Computed values

According to r²SCAN+rVV10, MgSe2 in Pnnm has a volume of 22.8 Å³ per atom.
At the rev-vdW-DF2 level, HfZr3STe7 in P3m1 shows an energy of formation of -1.10 eV per atom.
At the SevenNet-0 (machine-learned potential) level, SrNi3 in R-3m shows a shear modulus (Hill average) of 27.19 GPa, a Young's modulus (Hill average) of 71.61 GPa, an elastic constant C11 of 169.0 GPa, an elastic constant C12 of 56.57 GPa, an elastic constant C13 of 12.75 GPa and an elastic constant C33 of 110.5 GPa.
According to PBEsol, ZrTi2SSe5 in P3m1 has a density of states within about 0.2 eV of the Fermi level of 0.255 states/eV per atom.
According to HSE06, Cs2MoOF5 in I4mm (under biaxial strain of -2.4% in the (001) plane) has a lowest optical phonon at the zone centre (negative if imaginary) of 32.25 cm⁻¹.
At the PET-OMat-S (machine-learned potential) level, Ag4Si in I-42m shows a lowest optical phonon at the zone centre (negative if imaginary) of 47.39 cm⁻¹.
At the PET-MAD-S 1.6 (machine-learned potential) level, Ti5W3 in Cmmm (remark: without LO-TO splitting) shows a top optical phonon of 294 cm⁻¹.
At the rMS-RPBEl level, Ba2Sr2Zn in P4/mmm shows a volume of 55.8 Å³ per atom.